DFT results

According to DD-PBE0 on HSE06 geometries, Cd on Ga's site next to Mg on Ga's site in wurtzite GaN (space group P63mc) (charge 0, spin 1, about Cs symmetry, nucleus: Cd with 4 N at 2.12 to 2.21 Å, part of the defect, 2.21 Å from the atom with the most spin) (remark: the isotropic part lacks core polarization) has a Fermi contact coupling constant of ¹¹¹Cd of 392 MHz and an axial hyperfine parameter b of ¹¹¹Cd (defined by A∥ = a + 2b) of 20.1 MHz. According to hybrid DFT (HSE06), Cd at the Si position in alpha-quartz silica (space group P3₂21, No. 154) (charge -1, spin 1/2, about C1 symmetry, nucleus: Cd with 4 O at 2.03 to 2.40 Å, part of the defect, 2.4 Å from the atom with the most spin) (remark: the isotropic part lacks core polarization) has a Fermi contact coupling constant of ¹¹¹Cd of 22.7 MHz and an axial hyperfine parameter b of ¹¹¹Cd (defined by A∥ = a + 2b) of 1.27 MHz.